First-principles data

Q: What does hybrid DFT (HSE06) give for a neutral missing Si atom (next to 8 Ni and 1 Pt) in tetragonal Ni₃PtSi₂ (P4mm) (24-atom supercell, referenced to the pure elements) (remark: doubtful: it includes the strain energy of another functional's geometry)?
A: The formation energy is 3.57 eV.

Task: estimate the BEEF-vdW result for a neutral missing In atom in monoclinic SnIn₂Au₆ (C2/m) (27-atom supercell, referenced to the pure elements) (remark: doubtful: it includes the strain energy of another functional's geometry).
Answer: formation energy 0.05 eV

Task: estimate the MACE-MPA-0 (machine-learned potential) result for a neutral In vacancy (site 5 of 5) in In5P4Sb (Cm) (30-atom cell, from the pure elements).
Answer: formation energy 2.55 eV

Task: estimate the DFT (r2SCAN) result for a neutral missing Zr atom in hexagonal Rh₆NbZr (P6₃/mmc) (48-atom supercell, referenced to the pure elements).
Answer: formation energy 5.30 eV